{"formula": "the gas-phase reaction Sc(Me-amd)3 → Sc(CH3NC(CH3)NCH2)(Me-amd)2 + H", "case": "Me-amd: N,N'-dimethylacetamidinate", "xc": "a collision-limit estimate on PBE0-D3(BJ) with Lindemann falloff", "remark": "not checked against measurements", "log10 of an upper bound on the rate constant in s⁻¹ (300 °C, in 100 Pa of N2)": -14.0}